Calculated properties

K₃SbTe₄ [I4̄3m, cubic], As at the Te position, sublattice concentration 1/16
functional: DFT-LDA
net spin moment of the cell: 1.038 μB
largest spin moment on one atom: 0.720 μB

PtNiGeSi [P4mm, tetragonal]
functional: DFT-LDA
density of states within about 0.2 eV of the Fermi level: 0.286 states/eV per atom
mean Fermi velocity: 5.963 10⁵ m/s

WMoSe2S2 [P3m1], Br substituting for S (site 2 of 4), 1 in 12
functional: DFT (PBE)
remark: doubtful
net spin moment of the cell: 0.350 μB
largest spin moment on one atom: 0.085 μB

In₂Al₅AsSb₆ [Cm, monoclinic]
functional: DFT-LDA
hole mass (harmonic mean over directions): 0.130 m_e